Task: estimate the r²SCAN result for ScNb4Ge3 (I4/mcm) (remark: the magnetic order is undecided).
Answer: net spin moment 0.04 Bohr magnetons per atom